Computed values

According to r2SCAN, a Ga substitutional on Sn in orthorhombic LaIr2SnSb (space group Cmme) (1 out of 6) has a substitutional energy of -0.19 eV.
At the HSE06 level, Ta substituting for Hf (site 2 of 2) in Hf3Pd4Bi2Sb2 (space group Fmm2) (1 in 9) shows a substitutional energy of 2.48 eV.
At the r2SCAN level, a Cd substitutional on Al (next to 6 Pt and 6 W) in tetragonal WPtAl (space group I-4m2) (1 out of 8) shows a substitutional energy of 1.95 eV.
According to PBEsol, Ni substituting for Cu (next to 4 Cu, 2 Ge and 6 Zn) in Cu6Zn5Ge (space group P2/m) (1 in 12) has a substitutional energy of -0.46 eV.